Crystal & System & Functional & Remark & ⁷¹Ga QCC (C_Q) [MHz] \\
\hline
InGaZnO$_4$ in the amorphous state & Ga atom (bonded to 4 O; 3.37 Å from the defect) (the higher in coupling of 2 such) at interstitial H (charge -1; as a hydroxyl; nearest metals Ga at 2.5 Å, Ga at 2.5 Å, Zn at 2.6 Å, Zn at 3.0 Å and In at 3.3 Å) & LAK on r2SCAN geometries & such values missed their lab check; a learned potential made the glass; it may ionize in a larger cell; metals trap two of the electrons, and in HSE06 such forms are almost never as stable as charge +1; includes a lasting rearrangement of the glass & 22.7 \\